MACE-MPA-0 (machine-learned potential) predicts that BaSrGeO<sub>4</sub> [P2<sub>1</sub>/m] has a shear modulus (VRH average) of 16.11 GPa, an E<sub>VRH</sub> of 43.66 GPa and a Poisson's ratio (Hill) of 0.355.
PET-OMAD-S (machine-learned potential) predicts that ordered Cd<sub>0.6</sub>Zn<sub>0.4</sub>Te [Cm] has a shear modulus (VRH average) of 16.87 GPa, an E<sub>VRH</sub> of 44.79 GPa, a Poisson's ratio (Hill) of 0.327, a longitudinal wave velocity of the polycrystalline aggregate of 3.362 km s⁻¹, an isotropic aggregate V<sub>S</sub> of 1.704 km s⁻¹ and a Debye temperature from elastic constants of 179.8 K.
PET-OMat-S (machine-learned potential) gives Cu<sub>3</sub>ScAl<sub>2</sub>SiSe<sub>8</sub> [P-4] a shear modulus (VRH average) of 19.87 GPa, an E<sub>VRH</sub> of 52.68 GPa, an elastic modulus C<sub>11</sub> of 68.57 GPa, an elastic modulus C<sub>12</sub> of 35.07 GPa, an elastic modulus C<sub>13</sub> of 44.52 GPa and an elastic modulus C<sub>33</sub> of 70.28 GPa.
PET-MAD-S 1.6 (machine-learned potential) predicts that MgRuGa [Amm2] has a shear modulus (VRH average) of 70.14 GPa, an E<sub>VRH</sub> of 176.4 GPa, a Poisson's ratio (Hill) of 0.257, a longitudinal wave velocity of the polycrystalline aggregate of 5.413 km s⁻¹, an isotropic aggregate V<sub>S</sub> of 3.095 km s⁻¹ and a Debye temperature from elastic constants of 417.5 K.
PET-OMat-S (machine-learned potential) predicts that Zr3MoVRuSi3 [Pm] has a shear modulus (VRH average) of 82.27 GPa, an E<sub>VRH</sub> of 211.6 GPa, a highest Γ-point phonon frequency of the simulation cell of 392.1 cm^-1, a mixing energy relative to Zr<sub>3</sub>MoRu<sub>2</sub>Si<sub>3</sub> and Zr<sub>3</sub>MoV<sub>2</sub>Si<sub>3</sub> in the Amm2 structure of 6.141 meV/atom, a Poisson's ratio (Hill) of 0.286 and a longitudinal wave velocity of the polycrystalline aggregate of 6.349 km s⁻¹.
MACE-MPA-0+D3(BJ) (machine-learned potential) gives Zn<sub>2</sub>In<sub>4</sub>SeS<sub>7</sub> [Pm] a shear modulus (VRH average) of 16.29 GPa, an E<sub>VRH</sub> of 44.04 GPa, a highest Γ-point phonon frequency of the simulation cell of 377.0 cm^-1, a mixing energy relative to ZnIn<sub>2</sub>S<sub>4</sub> and ZnIn<sub>2</sub>Se<sub>4</sub> in the R3m structure of 2.366 meV/atom and a Poisson's ratio (Hill) of 0.352.
MACE-MPA-0 (machine-learned potential) predicts that Hf2NiGe2 [C2/m] has a shear modulus (VRH average) of 77.58 GPa, an E<sub>VRH</sub> of 198.3 GPa, a Poisson's ratio (Hill) of 0.278, a longitudinal wave velocity of the polycrystalline aggregate of 4.753 km s⁻¹, an isotropic aggregate V<sub>S</sub> of 2.636 km s⁻¹ and a Debye temperature from elastic constants of 342.1 K.
SevenNet-l3i5 (machine-learned potential) gives LaHfNbN<sub>3</sub> [P2<sub>1</sub>/m] a shear modulus (VRH average) of 84.60 GPa, an E<sub>VRH</sub> of 221.8 GPa, a Poisson's ratio (Hill) of 0.311, a longitudinal wave velocity of the polycrystalline aggregate of 5.761 km s⁻¹, an isotropic aggregate V<sub>S</sub> of 3.019 km s⁻¹ and a Debye temperature from elastic constants of 422.4 K.
PET-OMat-S (machine-learned potential) gives Ru<sub>2</sub>Co<sub>2</sub>NiSi<sub>10</sub> [C2/m] a shear modulus (VRH average) of 51.92 GPa, an E<sub>VRH</sub> of 140.2 GPa, a Poisson's ratio (Hill) of 0.350, a longitudinal wave velocity of the polycrystalline aggregate of 6.514 km s⁻¹, an isotropic aggregate V<sub>S</sub> of 3.126 km s⁻¹ and a Debye temperature from elastic constants of 436.9 K.
PET-MAD-S 1.6 (machine-learned potential) gives Sc2AlIn3N6 [P31m] a shear modulus (VRH average) of 58.52 GPa, an E<sub>VRH</sub> of 155.2 GPa, a highest Γ-point phonon frequency of the simulation cell of 663.7 cm^-1, a mixing energy relative to AlInN<sub>2</sub> and ScInN<sub>2</sub> in the P3m1 structure of -3.266 meV/atom, a Poisson's ratio (Hill) of 0.326 and a longitudinal wave velocity of the polycrystalline aggregate of 6.541 km s⁻¹.
MACE-MPA-0 (machine-learned potential) predicts that Hf2MoSi2 [P4/mbm] has a shear modulus (VRH average) of 96.21 GPa, an E<sub>VRH</sub> of 244.3 GPa, an elastic modulus C<sub>11</sub> of 274.7 GPa, an elastic modulus C<sub>12</sub> of 171.9 GPa, an elastic modulus C<sub>13</sub> of 117.8 GPa and an elastic modulus C<sub>33</sub> of 242.3 GPa.
SevenNet-0 (machine-learned potential) predicts that Ca3Zn9In2Ga [Fmm2] has a shear modulus (VRH average) of 8.91 GPa, an E<sub>VRH</sub> of 25.23 GPa, a highest Γ-point phonon frequency of the simulation cell of 207.2 cm^-1, a Poisson's ratio (Hill) of 0.416, a longitudinal wave velocity of the polycrystalline aggregate of 3.383 km s⁻¹ and an isotropic aggregate V<sub>S</sub> of 1.284 km s⁻¹.
EAM (force field) predicts that Co<sub>2</sub>Ag<sub>3</sub>Cu<sub>3</sub> [R-3m] has a shear modulus (VRH average) of 37.91 GPa, an E<sub>VRH</sub> of 103.7 GPa, an elastic modulus C<sub>11</sub> of 193.4 GPa, an elastic modulus C<sub>12</sub> of 101.7 GPa, an elastic modulus C<sub>13</sub> of 92.09 GPa and an elastic modulus C<sub>33</sub> of 214.0 GPa.
DFT-PBEsol gives MgCaO<sub>2</sub> [Pmmn] a shear modulus (VRH average) of 89.38 GPa, an E<sub>VRH</sub> of 218.9 GPa, a Poisson's ratio (Hill) of 0.225, a longitudinal wave velocity of the polycrystalline aggregate of 8.512 km s⁻¹, an isotropic aggregate V<sub>S</sub> of 5.074 km s⁻¹ and a Debye temperature from elastic constants of 740.3 K.
PET-OMat-S (machine-learned potential) predicts that In4AlN2As3 [R3m] has a shear modulus (VRH average) of 26.12 GPa, an E<sub>VRH</sub> of 69.21 GPa, an elastic modulus C<sub>11</sub> of 99.65 GPa, an elastic modulus C<sub>12</sub> of 42.94 GPa, an elastic modulus C<sub>13</sub> of 44.60 GPa and an elastic modulus C<sub>33</sub> of 134.1 GPa.
PET-OMAD-S (machine-learned potential) predicts that LaBiTe [Pnma] has a shear modulus (VRH average) of 24.99 GPa, an E<sub>VRH</sub> of 64.70 GPa, a Poisson's ratio (Hill) of 0.295, a longitudinal wave velocity of the polycrystalline aggregate of 3.228 km s⁻¹, an isotropic aggregate V<sub>S</sub> of 1.742 km s⁻¹ and a Debye temperature from elastic constants of 182.4 K.
MACE-MPA-0 (machine-learned potential) predicts that Sc<sub>2</sub>Te<sub>3</sub> [R-3] has a shear modulus (VRH average) of 23.94 GPa, an E<sub>VRH</sub> of 58.53 GPa, an elastic modulus C<sub>11</sub> of 65.24 GPa, an elastic modulus C<sub>12</sub> of 17.27 GPa, an elastic modulus C<sub>13</sub> of 21.15 GPa and an elastic modulus C<sub>33</sub> of 67.18 GPa.
SevenNet-0 (machine-learned potential) gives Ta<sub>6</sub>WC<sub>7</sub> [C2/m] a shear modulus (VRH average) of 107.9 GPa, an E<sub>VRH</sub> of 291.1 GPa, a Poisson's ratio (Hill) of 0.349, a longitudinal wave velocity of the polycrystalline aggregate of 5.683 km s⁻¹, an isotropic aggregate V<sub>S</sub> of 2.737 km s⁻¹ and a Debye temperature from elastic constants of 410.1 K.
SevenNet-0 (machine-learned potential) gives BiAlB<sub>2</sub>O<sub>6</sub> [C2] a shear modulus (VRH average) of 15.45 GPa, an E<sub>VRH</sub> of 38.75 GPa, a highest Γ-point phonon frequency of the simulation cell of 1360 cm^-1, a Poisson's ratio (Hill) of 0.254, a longitudinal wave velocity of the polycrystalline aggregate of 3.429 km s⁻¹ and an isotropic aggregate V<sub>S</sub> of 1.969 km s⁻¹.
PET-OMAD-S (machine-learned potential) predicts that Cd<sub>4</sub>HgS<sub>4</sub>Se [R3m] has a shear modulus (VRH average) of 15.58 GPa, an E<sub>VRH</sub> of 42.89 GPa, an elastic modulus C<sub>11</sub> of 84.60 GPa, an elastic modulus C<sub>12</sub> of 47.48 GPa, an elastic modulus C<sub>13</sub> of 41.91 GPa and an elastic modulus C<sub>33</sub> of 90.07 GPa.
MACE-MPA-0+D3(BJ) (machine-learned potential) predicts that MgHg<sub>3</sub>O<sub>2</sub>S<sub>2</sub> [C2] has a shear modulus (VRH average) of 11.14 GPa, an E<sub>VRH</sub> of 31.69 GPa, a highest Γ-point phonon frequency of the simulation cell of 519.8 cm^-1, a mixing energy relative to Hg<sub>2</sub>OS and Mg<sub>2</sub>OS in the I-42d structure of -15.36 meV/atom, a Poisson's ratio (Hill) of 0.422 and a longitudinal wave velocity of the polycrystalline aggregate of 3.329 km s⁻¹.
PET-OMAD-S (machine-learned potential) predicts that YSc<sub>3</sub>In<sub>4</sub>N<sub>8</sub> [R3m] has a shear modulus (VRH average) of 113.3 GPa, an E<sub>VRH</sub> of 281.2 GPa, an elastic modulus C<sub>11</sub> of 347.9 GPa, an elastic modulus C<sub>12</sub> of 106.2 GPa, an elastic modulus C<sub>13</sub> of 94.02 GPa and an elastic modulus C<sub>33</sub> of 348.3 GPa.
MACE-MPA-0 (machine-learned potential) gives Ti2MnIn [P4/mmm] (remark: doubtful: it relaxed to a cell whose proportions differ from the given one's by over 8%) a shear modulus (VRH average) of 32.25 GPa, an E<sub>VRH</sub> of 87.49 GPa, an elastic modulus C<sub>11</sub> of 193.8 GPa, an elastic modulus C<sub>12</sub> of 37.35 GPa, an elastic modulus C<sub>13</sub> of 89.19 GPa and an elastic modulus C<sub>33</sub> of 107.8 GPa.
PET-OMat-S (machine-learned potential) predicts that InPd<sub>2</sub>SnBi [C2/m] has a shear modulus (VRH average) of 20.88 GPa, an E<sub>VRH</sub> of 57.47 GPa, a Poisson's ratio (Hill) of 0.376, a longitudinal wave velocity of the polycrystalline aggregate of 3.347 km s⁻¹, an isotropic aggregate V<sub>S</sub> of 1.492 km s⁻¹ and a Debye temperature from elastic constants of 175.7 K.
PET-OMat-S (machine-learned potential) predicts that Nb<sub>6</sub>WIr [Amm2] has a shear modulus (VRH average) of 61.22 GPa, an E<sub>VRH</sub> of 167.4 GPa and a Poisson's ratio (Hill) of 0.367.
SevenNet-l3i5 (machine-learned potential) gives RbMn<sub>4</sub>CrS<sub>8</sub> [Cm] a shear modulus (VRH average) of 20.28 GPa, an E<sub>VRH</sub> of 8.35 GPa, a highest Γ-point phonon frequency of the simulation cell of 340.6 cm^-1, a mixing energy relative to RbCr<sub>5</sub>S<sub>8</sub> and RbMn<sub>5</sub>S<sub>8</sub> in the C2/m structure of 2.634 meV/atom, a Poisson's ratio (Hill) of -0.794 and a longitudinal wave velocity of the polycrystalline aggregate of 2.616 km s⁻¹.
MACE-MPA-0 (machine-learned potential) gives VCr<sub>2</sub>Pt<sub>8</sub> [Immm] a shear modulus (VRH average) of 78.88 GPa, an E<sub>VRH</sub> of 207.1 GPa, a Poisson's ratio (Hill) of 0.312, a longitudinal wave velocity of the polycrystalline aggregate of 4.187 km s⁻¹, an isotropic aggregate V<sub>S</sub> of 2.187 km s⁻¹ and a Debye temperature from elastic constants of 290.9 K.
DFT-PBEsol predicts that Zn<sub>2</sub>Sn<sub>2</sub>P<sub>3</sub>As [C2] has a shear modulus (VRH average) of 38.60 GPa, an E<sub>VRH</sub> of 97.80 GPa and a Poisson's ratio (Hill) of 0.267.
MACE-MPA-0 (machine-learned potential) predicts that Ta<sub>5</sub>MoSi<sub>8</sub> [Amm2] has a shear modulus (VRH average) of 102.4 GPa, an E<sub>VRH</sub> of 262.9 GPa, a highest Γ-point phonon frequency of the simulation cell of 344.4 cm^-1, a mixing energy relative to Mo<sub>3</sub>Si<sub>4</sub> and Ta<sub>3</sub>Si<sub>4</sub> in the I4/mmm structure of -2.548 meV/atom, a Poisson's ratio (Hill) of 0.283 and a longitudinal wave velocity of the polycrystalline aggregate of 5.902 km s⁻¹.
SevenNet-0 (machine-learned potential) gives NaHf<sub>2</sub>ZrO<sub>6</sub> [Cm] a shear modulus (VRH average) of 47.24 GPa, an E<sub>VRH</sub> of 117.6 GPa, a highest Γ-point phonon frequency of the simulation cell of 485.4 cm^-1, a Poisson's ratio (Hill) of 0.244, a longitudinal wave velocity of the polycrystalline aggregate of 4.380 km s⁻¹ and an isotropic aggregate V<sub>S</sub> of 2.547 km s⁻¹.
MACE-MPA-0 (machine-learned potential) predicts that W<sub>2</sub>Ru<sub>2</sub>Cu<sub>3</sub>Ni [Fmmm] has a shear modulus (VRH average) of 85.38 GPa, an E<sub>VRH</sub> of 229.9 GPa, a highest Γ-point phonon frequency of the simulation cell of 245.3 cm^-1, a mixing energy relative to WRuNi<sub>2</sub> and WRuCu<sub>2</sub> in the P4/mmm structure of 9.635 meV/atom, a Poisson's ratio (Hill) of 0.346 and a longitudinal wave velocity of the polycrystalline aggregate of 5.326 km s⁻¹.
SevenNet-0 (machine-learned potential) gives V5CrPd2 [P-4m2] a shear modulus (VRH average) of 27.42 GPa, an E<sub>VRH</sub> of 78.65 GPa, a highest Γ-point phonon frequency of the simulation cell of 220.4 cm^-1, a mixing energy relative to V<sub>3</sub>Pd and Cr<sub>3</sub>Pd in the Pm-3n structure of -30.49 meV/atom, a Poisson's ratio (Hill) of 0.434 and a longitudinal wave velocity of the polycrystalline aggregate of 5.474 km s⁻¹.